Simulation summary

BaSrAg2Sb2 [P-3m1], Sn substituting for Sb, 1 in 8 by r²SCAN => substitution energy 1.14 eV